DFT results

With hybrid DFT (HSE06), we obtain for the (100) surface plane of CaNNiP in P4/nmm, No. 129 (film thickness 5.4 Å) a mean density of states in a window of roughly ±0.2 eV centred on EF of 0.253 states/eV per atom.
Calculations on nickel replacing iron in CoFeMn6 in P4/mmm, No. 123 (on 1 of 4 sublattice sites) with DFT (PBEsol) (remark: doubtful) yield a mean density of states in a window of roughly ±0.4 eV centred on EF of 1.143 states/eV per atom, a spin polarization around the Fermi energy of 7.94 %, a net spin magnetic moment per cell of 3.944 Bohr magnetons and a max. atomic spin moment ms of 1.735 Bohr magnetons.
With r2SCAN+rVV10+SOC, we obtain for a neutral germanium antisite on the selenium site in GePtS2Se in C2/m, No. 12 (supercell size: 30 atoms, reference: pure elements) (remark: doubtful: it includes the strain energy of another functional's geometry) an energy of formation of 1.7 eV.
Calculations on Hf4Ta3NbN4 in I4mm with DFT (PBEsol) yield an incompressibility of 235 GPa.
With DFT (r2SCAN), we obtain for CoSi in R-3m, No. 166 a magnetic moment per atom of 0.4 Bohr magnetons per atom.
Calculations on a sheet of NbS2 in R3m (1 layer) with MACE-MPA-0 (machine-learned potential) (remark: doubtful: it includes the strain energy of another functional's geometry) yield a heat of formation of -1.0 eV/atom.
With hybrid DFT (HSE06), we obtain for C3NbTaTi2 in R3m, No. 160 a mean density of states in a window of roughly ±0.2 eV centred on EF of 0.422 states/eV per atom.
With DFT (r2SCAN), we obtain for molybdenum replacing vanadium in rhombohedral O3V2 (on 1 of 16 sublattice sites) (remark: doubtful) a mean density of states in a window of roughly ±0.4 eV centred on EF of 0.440 states/eV per atom, a spin polarization around the Fermi energy of 96.45 %, a net spin magnetic moment per cell of 27 Bohr magnetons and a max. atomic spin moment ms of 1.663 Bohr magnetons.